{"formula": "trigonal TiTa₂Mo₆(112̄0) surface", "sg": "P3̄1m", "case": "7.7 Å film", "xc": "r2SCAN+SOC", "remark": "doubtful: it includes the strain energy of another functional's geometry", "surface energy per unit area [J/m2]": 3.10}
{"formula": "tetragonal ZnHfN₂(110) surface", "sg": "I4̄2d", "case": "8.3 Å film", "xc": "r2SCAN+D3(BJ)+SOC", "remark": "doubtful: it includes the strain energy of another functional's geometry", "surface energy per unit area [J/m2]": 2.05}
{"formula": "orthorhombic LaPtGa₂Al(100) surface", "sg": "Imm2", "case": "17.0 Å film", "xc": "rev-vdW-DF2", "remark": "doubtful: it includes the strain energy of another functional's geometry", "surface energy per unit area [J/m2]": 1.39}
{"formula": "tetragonal Rh₃Pt(110) surface", "sg": "P4/mmm", "case": "3.8 Å film", "xc": "DFT (r2SCAN)", "surface energy per unit area [J/m2]": 2.48}
{"formula": "cubic TiMnRhGe(110) surface", "sg": "F4̄3m", "case": "12.6 Å film", "xc": "BEEF-vdW", "remark": "doubtful: it includes the strain energy of another functional's geometry", "surface energy per unit area [J/m2]": 1.86}
{"formula": "orthorhombic ZrCoGe(001) surface", "sg": "Pnma", "case": "3.6 Å film", "xc": "hybrid DFT (HSE06)", "remark": "doubtful: it includes the strain energy of another functional's geometry", "surface energy per unit area [J/m2]": 2.35}
{"formula": "orthorhombic ScCuGa₂(001) surface", "sg": "Cmcm", "case": "9.5 Å film", "xc": "hybrid DFT (HSE06)", "remark": "doubtful: it includes the strain energy of another functional's geometry", "surface energy per unit area [J/m2]": 1.67}
{"formula": "tetragonal ZrCd(110) surface", "sg": "P4/nmm", "case": "8.7 Å film", "xc": "PET-OMAD-S (machine-learned potential)", "surface energy per unit area [J/m2]": 1.39}
{"formula": "hexagonal VPd₃(0001) surface", "sg": "P6₃/mmc", "case": "8.8 Å film", "xc": "WC", "remark": "doubtful: it includes the strain energy of another functional's geometry", "surface energy per unit area [J/m2]": 1.81}
{"formula": "hexagonal dimagnesium silicide(101̄0) surface", "sg": "P6̄2m", "case": "6.1 Å film", "xc": "DFT-PBEsol", "surface energy per unit area [J/m2]": 1.02}
{"formula": "ZrCuGa", "sg": "Pnma", "case": "(010) surface, 6.2 Å film", "xc": "hybrid DFT (HSE06)", "remark": "doubtful: it includes the strain energy of another functional's geometry", "surface energy per unit area [J/m2]": 1.92}
{"formula": "tetragonal ZrAl₂Si(100) surface", "sg": "I4/mmm", "case": "7.7 Å film", "xc": "DFT (r2SCAN)", "surface energy per unit area [J/m2]": 1.69}
{"formula": "rhombohedral AgSb₃(112̄0) surface", "sg": "R3̄m", "case": "12.6 Å film", "xc": "r2SCAN+D3(BJ)", "remark": "doubtful: it includes the strain energy of another functional's geometry", "surface energy per unit area [J/m2]": 0.67}
{"formula": "tetragonal La₂ScGe₂(100) surface", "sg": "P4/mbm", "case": "14.9 Å film", "xc": "hybrid DFT (HSE06)", "remark": "doubtful: it includes the strain energy of another functional's geometry", "surface energy per unit area [J/m2]": 1.29}
{"formula": "tetragonal GdNi₄As₂(001) surface", "sg": "P4₂/mnm", "case": "9.3 Å film", "xc": "DFT-PBEsol", "surface energy per unit area [J/m2]": 1.76}
{"formula": "tetragonal BeHgS₂(110) surface", "sg": "I4̄2d", "case": "7.7 Å film", "xc": "r2SCAN+D3(BJ)", "remark": "doubtful: it includes the strain energy of another functional's geometry", "surface energy per unit area [J/m2]": 0.56}